## O vacancy near the interface of monoclinic HfO2(001) on amorphous SiO2, z = 0.8 Å into m-HfO2, with z = 0 at interface 2
TASK results
remark: one site in one model; shallow levels aren't counted; a lower state of another sort isn't counted
lowest-energy charge state with the Fermi level at the valence-band maximum of monoclinic HfO2: 2 e
defect charge state favoured when the Fermi level sits at the conduction-band minimum of m-HfO2: -1 e